compound; space group; theory; volume per atom [A^3/atom]
Pb3S4Sn; R-3m; PBEsol; 25.2